DFT-r2SCAN predicts that Y7CmB16 (space group P6/mmm) has a shear modulus of 154 GPa and a modulus of elasticity of 352 GPa.

r²SCAN+rVV10 predicts that Y5Al3Se12 (space group Ia-3d) has a cell volume per atom of 26.0 Å^3/atom.

r²SCAN+rVV10 gives NaBNH5 (space group Pbca) a B0 of 16 GPa.

r²SCAN+rVV10 gives the (0001) face of HgSbAs (space group R3m) a surface formation energy of 0.23 J m⁻².